Simulation summary

We ran r2SCAN+D4 on CuSrLiF6 [No. 149] (uniaxial strain ∥ [1-100]: +2.25%) and found that its maximum local spin moment is 1.237 Bohr magnetons, its strain energy is 1.100 meV atom⁻¹ and its applied uniaxial stress (σ > 0 for tension) is 1.207 GPa.
We ran HSEsol on InCuNiHf [No. 216] (remark: without LO-TO splitting) and found that its highest phonon wavenumber at q = 0 (without LO–TO splitting) is 185 cm-1.
When InB3As2SbP [No. 6] is calculated with HISS, the theoretical electronic band gap is 0.0 eV.
When Ti4MoWAl6 [C2/m] is calculated with EAM (force field), the atomic volume is 17 Å³ per atom.